formula & space group & system & theory & remark & result \\
\hline
intermediate in the aqueous cleavage of the Si-Si bond of Si(SiH3)F2-SiH3 (a cluster model of silicon) by HF & - & 3 further explicit waters, etchant at 1 mol/L, associative path; at this point: adduct & B3LYP-D4/C-PCM & - & interatomic distance r(Si-Si) for the bond to the departing group 2.351 Å \\
Si-Sn oxidation reaction of SiH$_3$-SnH$_3$ (a molecular model of SiGeSn) with aqueous peroxyacetic acid & - & 3 additional explicit water molecules, 1 M etchant, single-step oxidation & r2SCAN-D4/SMD//B3LYP-D4 & this method missed its lab check & ΔG$_{RC}$ relative to isolated reactants (T = 25 °C) 25.4 kJ/mol; Gibbs energy of the transition state relative to the separated reactants (Si-O forms, Sn-O forms, Si-Sn breaks, O-O breaks and 2 H transfers, 25 °C) 69.7 kJ/mol; product-complex free energy at 25 °C, referenced to the free reactants -393.2 kJ/mol \\
interstitial In atom located within the sheet of suspended monolayer InSe & - & - & HSE06 & the same atoms are lower as another defect; not checked against measurements & binding energy of the free neutral atom to the sheet (positive if bound) -0.44 eV \\
TaC & Fm-3m & randomly placed Cl atoms on C sites, 12.0 per 100 lattice sites, or 24% of the C sites & PBEsol & the lattice partly rebuilt itself on relaxing; a cell changed shape, which a film might not allow; not fully relaxed & N(E$_F$) 0.37 states/(eV atom) \\
hydrolytic cleavage of the silicon–oxygen bond of the SiO$_2$ model compound SiF$_3$-OSi(OH)$_2$F facilitated by aqueous H$_3$PO$_4$ & - & 3 additional explicit water molecules, 1 M etchant, associative pathway, not the lowest path found & ωB97M-V/SMD//B3LYP-D4 & this method missed its lab check; rough, as a constrained structure stands in for a saddle & ΔG‡ at 25 °C (maximum rise in G from the reactants or any prior minimum) 39.0 kJ/mol \\
breakdown of CH$_2$C(C)CH$_2$ already adsorbed on ruthenium (10$\bar{1}$1) into CH$_2$CC* and CH$_2$* & - & - & r2SCAN+rVV10//rev-vdW-DF2 & the same calculation in rev-vdW-DF2 missed its lab check & barrier height from the adsorbed reactant to the transition state 0.76 eV \\
*SiF$_4$ → *SiF$_3$ + *F on C54-TiSi$_2$(111) (Si-terminated) & - & - & harmonic transition-state theory on rev-vdW-DF2 & this method missed its lab check on barriers; DFT didn't follow the whole path & log10 k$_f$(200 °C) in s⁻¹ 3.5; log10 k$_f$(300 °C) in s⁻¹ 4.9; log10 k$_f$(400 °C) in s⁻¹ 5.9; log10(k$_{rev}$/s⁻¹) at 300 °C, per site at unit coverages 3.6; base-10 logarithm of the reactive sticking coefficient at 300 °C -8.5 \\
bare molybdenum(110) & - & reaction pyrrole → C4H4N* + H* (by C-H scission), 1.12 nm² surface unit cell & r2SCAN+rVV10 & - & d$_{TS}$(C–H) of the bond cleaved in the reaction 1.57 Å; lower limit on the imaginary-mode wavenumber at the TS 1189 cm-1; zero-point energy of the transition state less that of the separated reactants -0.22 eV \\
CH$_3$-terminated amorphous SiO$_2$ (4.1 Si-CH$_3$ nm⁻²) & - & C atom (in C5H2F6O2; bonded to 2 C and O) of reacted hexafluoroacetylacetone (enol) (turned into C6H5F6O2 (with CH3 from the slab, on Si)), adsorbed at an areal density of 0.69/nm² & HSE06 ΔSCF on r2SCAN+rVV10 geometries & its lab check passed, but had no case like this; one small patch, and a learned potential made the glass; other products may be lower & C 1s binding energy (referenced to the vacuum level of the adsorbate-free surface, calibrated to one measured line) 292.15 eV \\
tantalum nitride (TaN) & P$\bar{6}$m2 & unsupported (0001) film with a thickness of 0.72 nm, made, 5 atomic layers thick, Ta-terminated top and bottom, top side covered with 6.7 ordered Cl adatoms per nm², current in the [1$\bar{1}$00] direction at 300 K & PBEsol on rescaled r2SCAN geometries & not checked against measurements; a slightly lower magnetic state may exist; the adsorbed atoms are so close that they probably repel and overlap & ballistic conductance per unit width for a Fermi level shift of -0.2 eV 6.39 G₀/nm; ballistic conductance per unit width for a Fermi level shift of -0.1 eV 5.61 G₀/nm; ballistic conductance per unit width for a Fermi level shift of +0.1 eV 3.51 G₀/nm; ballistic conductance per unit width for a Fermi level shift of +0.2 eV 2.77 G₀/nm \\
clean silicon (001) 2×1 surface under an equibiaxial in-plane strain of −3.0% & - & reaction 2 Bi (top layer) → Bi2(g) + a dimer vacancy (desorption of a group V dimer) at the two atoms of one dimer (bare Bi and bare Bi), surface cell area 2.22 nm² & RPBE//r2SCAN+rVV10 & not checked against measurements; its electronic state is in doubt & reaction energy to the separated products 3.42 eV \\
gas-phase reaction SiCl3N(C(CH3)(NCH(CH3)2))(CH(CH3)2) → CH3CH(CH3)NC(CH3)NC(CH3)CH3 + SiHCl3 & - & - & ωB97M(2)//PBE0-D3(BJ) & not checked against measurements & ΔH_298K of reaction 168.4 kJ/mol \\
cubic BAs & F$\bar{4}$3m & Mg-on-B substitution (Mg$_\text{B}$) & r2SCAN & this charge state isn't settled & QTAIM charge of the Mg atom with the defect in the 0 charge state 1.56 e \\
CHCHCHCC* on Ni/Si-terminated NiSi(111) & - & - & rev-vdW-DF2 & - & shortest C-Si distance (adsorbate C, surface Si) 1.85 Å; shortest C-Ni distance (adsorbate C, surface Ni) 2.11 Å; longest carbon-carbon bond length in the adsorbate 1.46 Å; longest carbon-hydrogen bond length in the adsorbate 1.10 Å \\
neutral Cs atom interacting with a neutral Re atom in vacuum & - & lowest state found, E(AB) − E(A) − E(B) & scalar-relativistic PBE0 & not checked against measurements & two-body interaction energy at 0.9 Å separation 510.9 eV; two-body interaction energy at 1 Å separation 325.7 eV; two-body interaction energy at 1.1 Å separation 210.7 eV \\
Ag & - & substitutional Ni (Ni$_\text{Ag}$) & r2SCAN & the same calculation in PBEsol missed its lab check & relaxation volume -7.2 Å3; slope of the defect formation energy versus biaxial strain in the (111) plane (tensile positive) 51 meV/%; dE_f/dε (uniaxial stress ∥ [100], tensile ε > 0) 7 meV/% \\
RuAl intermetallic & Pm$\bar{3}$m & vanadium-on-Al substitution & PBEsol + defect scattering theory & not checked against measurements & Δρ$_0$/c in the dilute limit 3.84 μΩ cm per at.% \\
bare (110) face of NiAl & - & C atom (bonded to 3 H and C) of intact adsorbed EtOH, adsorbed at an areal density of 1.08/nm² & r2SCAN on r2SCAN+rVV10 geometries & - & atoms-in-molecules (AIM) charge on C in the ground state 0.05 e \\
Si & - & Ge in an interstitial position (Ge$_\text{i}$), charge +1, spin 1/2, about C3v symmetry, nucleus: Si with 4 Si at 2.35 to 2.36 Å, 4.51 Å from the atom with the most spin, mean of 3 alike & DD-PBE0 on HSE06 geometries & this charge is never the stable one; probably depends on the cell's size & ∫(ρ↑ − ρ↓) dV over the atom's Voronoi cell 0.017 electrons \\
amorphous In-Ga mixed oxide with a molar In-to-Ga ratio of 1:1 & - & O atom (bonded to 4 In; 3.83 Å from the defect) at an O vacancy holding one H (charge -1; as H on metal; the missing O was bonded to 2 In and 1 Ga; nearest metals In at 1.8 Å, In at 2.1 Å, Ga at 2.1 Å, In at 3.7 Å and Ga at 3.7 Å) & HSE06 on r2SCAN geometries & such values missed their lab check; a learned potential made the glass; metals trap two of the electrons, and in HSE06 such forms are almost never as stable as charge +1 & ¹⁷O C_Q -2.92 MHz \\
w-GaN:In with In at 8.33% of cation sites & - & (0001) monodomain film, in-plane biaxial strain +2%, a single quasi-random Ga$_{44}$In$_4$N$_{48}$ configuration & r2SCAN & the same calculation in r2SCAN+rVV10 missed its lab check & effective piezoelectric coefficient d$_{33}$,f of a clamped film along the film normal 3.03 pm/V \\
Al3Sc & Pm-3m & dissolved Zn, rich limits set by the pure elements or spontaneous vacancies, ignoring other compounds & r2SCAN & this method missed its lab check & activation energy for Al-vacancy-mediated diffusion at equilibrium under Al-rich conditions, referenced to the most stable site 2.62 eV; equilibrium activation energy for diffusion by the Al vacancy mechanism, relative to its most stable site (Sc-rich limit) 1.96 eV \\
three-step RhF$_6$/SiHCl$_3$/H$_2$ thermal ALD process for RhSi on Si-terminated RhSi(011) (MnP type, b < a < c setting) & - & doses: 10 Pa for 2 s then 100 Pa for 10 s then 100 Pa for 10 s, with 5 s purges & a mean-field microkinetic model on RPBE//rev-vdW-DF2 (worse than guessing on published processes) & this model missed its lab check; saturation is unsure, as dense layers rebuild the surface; self-limited growth, off the film's composition & net number of Rh atoms deposited per unit area per cycle at 100 °C 0.83 atoms/nm²; net number of Si atoms deposited per unit area per cycle at 100 °C 0.00 atoms/nm² \\
Ge-H bond oxidation by aqueous HO$_2$⁻ (SiGe cluster model Ge(SiH$_3$)$_2$F-H) & - & stepwise oxidative pathway, 1 M etchant, 3 added explicit waters & PBE0-D3(BJ)/SMD//B3LYP-D4 & this method missed its lab check & ΔG$_{RC}$ relative to isolated reactants (T = 25 °C) 14.2 kJ/mol; Gibbs free energy change for forming the intermediate adduct from the separated reactants at 25 °C -10.8 kJ/mol; Gibbs energy of the second transition state relative to the separated reactants (Ge-O forms, H-O forms, Ge-H breaks, O-O breaks and H transfer, 25 °C) 88.0 kJ/mol; product-complex free energy at 25 °C, referenced to the free reactants -375.7 kJ/mol \\
single W atom on freestanding monolayer 1H-MoS$_2$ with a top-and-bottom S pair both substituted by O & - & - & HSE06+rVV10 on r2SCAN+rVV10 geometries & not checked against measurements & trans-sheet penetration energy barrier measured from the as-landed position 3.39 eV \\
bare W(110) versus amorphous HfO2 with 6.7 OH per nm² & - & initial uptake of MoO2Cl2 after the inhibitor 3-hexyne (100 Pa; a full layer wherever it stays), precursor at 10 Pa & transition-state theory on optB88-vdW//r2SCAN+rVV10 (no better than guessing on published processes) & r2SCAN+rVV10 missed its lab check on sticking probabilities; first steps on ideal surfaces, not a film's selectivity; one patch of a glass that a learned potential made; this approach missed its lab check on selectivity; uptake on W(110) is rough & log10 of the W(110)/HfO$_2$ uptake rate ratio at 250 °C -4.8; log10 of the W(110)/HfO$_2$ uptake rate ratio at 400 °C -4.8; log10 of the W(110)/HfO$_2$ uptake rate ratio at 550 °C -4.6 \\
aluminum arsenide (AlAs) & - & Ru-on-Al substitution (Ru$_\text{Al}$), Δμ$_i$ = 0 for all elements, relative to the elemental phases & HSE06 & a hybrid suits this metal reservoir poorly; not checked against measurements & defect formation energy at mid-gap 2.68 eV; stable charge state q at midgap E$_F$ 0.00 e; ΔE$_f$(q = +1) with the Fermi energy at the VBM 1.80 eV; ΔE$_f$(q = 0) with the Fermi energy at the VBM 2.68 eV; ΔE$_f$(q = -1) with the Fermi energy at the VBM 4.17 eV; ΔE$_f$(q = -2) with the Fermi energy at the VBM 6.24 eV \\
amorphous Ga-Zn mixed oxide with a molar Ga-to-Zn ratio of 1:2 & - & O atom (neighbours Ga at 1.79 Å (which has 3 O), Zn at 1.94 Å (4 O), Zn at 1.96 Å (4 O); 3.23 Å from the defect) at an O vacancy (charge +1; the missing O was bonded to 1 Ga and 2 Zn; nearest metals Zn at 1.7 Å, Ga at 1.9 Å, Zn at 2.5 Å, Zn at 3.4 Å and Zn at 3.4 Å) & r2SCAN & not checked against measurements; a learned potential made the glass; this form is never the stable one in HSE06 & ¹⁷O isotropic hyperfine coupling constant -21.1 MHz; principal ¹⁷O HFCC (smallest in magnitude) -9.3 MHz; intermediate-magnitude ¹⁷O A-tensor principal component -9.4 MHz; ¹⁷O hyperfine tensor eigenvalue of greatest magnitude -44.4 MHz \\
MoO(OH)Cl$_2$* → MoO$_2$Cl$_2$* + H* on the Si-terminated tetragonal MoSi$_2$(112) surface & - & - & rev-vdW-DF2 & - & oxygen-hydrogen distance in the activated complex (bond being broken) 1.39 Å; magnitude of the imaginary vibrational wavenumber at the saddle point, slab kept rigid 1379 cm-1; transition-state net Bader charge of the adsorbate -2.81 e; ΔZPE‡ (forward) -0.19 eV \\
a-TiO$_2$ with a surface OH coverage of 4.1 per nm² & - & reaction C5H7O2* + H* → Hacac at a full inhibitor layer of acetylacetone (enol) (bound by Hacac + OH* → C5H7O2* + H2O; 2.0 per nm²), 1.46 nm² surface unit cell & transition-state theory on rev-vdW-DF2//r2SCAN+rVV10 & r2SCAN+rVV10 missed its lab check on layers' densities and losses; a higher saddle may lie on the way; one patch of a glass that a learned potential made; the loss may only thin the layer & log10 of the net rate per site in s⁻¹ at 150 °C, for this reaction in the absence of competing ones 1.6; log10 of the net rate per site in s⁻¹ at 250 °C, for this reaction in the absence of competing ones 4.8; log10 of the net rate per site in s⁻¹ at 350 °C, for this reaction in the absence of competing ones 7.0; log10 of the net rate per site in s⁻¹ at 450 °C, for this reaction in the absence of competing ones 8.5 \\
bare tungsten(110) & - & NH3 adsorbed on a full inhibitor layer of bis(dimethylamino)dimethylsilane (bound by SiMe2(NMe2)2 → SiC4H12N* + C2H6N*; 1.3 per nm²), 1.48 nm² surface unit cell & rev-vdW-DF2//r2SCAN+rVV10 & r2SCAN+rVV10 missed its lab check on layers' densities and losses & energy change on adsorption of the intact molecule (negative if bound) -0.42 eV \\
rutile GeO2 & P42/mnm & N on O's site, charge 0, spin 1/2, about C2v symmetry, nucleus: O with 3 Ge at 1.88 to 1.92 Å, 2.69 Å from the atom with the most spin, mean of 4 alike & r2SCAN on HSE06 geometries & in a test radical the isotropic part was over 25% off the all-electron value & ¹⁷O isotropic hyperfine coupling constant -7.06 MHz; b(¹⁷O) in A∥ = a + 2b -3.89 MHz \\